DFT results

ZnCu2Ag12 (space group Immm) / PBEsol / density of states within about 0.4 eV of the Fermi level 0.274 states/eV per atom / highest zone-centre vibration of the computed cell 182.7 cm⁻¹ / energy of mixing from CuAg4 and ZnAg4 in the Immm structure -3.575 meV/atom
TiSnSe4 (space group P2/c, monoclinic), nanosheet, 1 ML / rVV10 / ionization potential 5.89 eV
Ca2LaBiO6 (space group R-3) / r2SCAN / volume 15.4 Å³ per atom
ordered LaCd0.5Zn0.5AsO (space group P-4m2, tetragonal), Va_{Zn}^{×}, 32-atom supercell / r2SCAN / largest shift of a host atom 0.241 Å
TaNbO5 (space group Pm) / HSE03 / calculated widest gap near the Fermi level 2.842 eV / calculated gap between filled and empty levels 2.842 eV
Ba2SnBi2 (space group C2/m, monoclinic) / r2SCAN / energy of formation -0.84 eV per atom
TaPt2(001) surface (space group Pnma, orthorhombic), 8.5 Å thick film / r2SCAN / work function 4.18 eV
WTiO4 (space group P21212, orthorhombic) / HISS / calculated band gap 0.00 eV